Calculated properties

crystal  system  functional  remark  Fermi-referenced Ir 4f7/2 XPS binding energy calibrated to a single measured peak [eV]  E_B(Ir 4f7/2) − E_B(substrate Ir 4f7/2) [eV]
0.25 ML O(fcc)/Ir(111)-(2×2)  surface Ir atom (bonded to 9 Ir, and to F of the adsorbate; 1.2 Å below the adsorbate-free surface's top heavy atom) beside adsorbed atomic F, 0.98 nm⁻² coverage  RPBE ΔSCF on r²SCAN+rVV10 geometries  its lab check passed, but had no case like this  60.81  0.01